Ti-Co-Al compound TiCo2Al3 (P4/mmm); PBEsol+SOC; calculated VBM–CBM gap 0.0 eV